Ag<sub>2</sub>CuIn [Pmm2] by MS2 → density of states within about 0.4 eV of the Fermi energy 0.292 states/eV per atom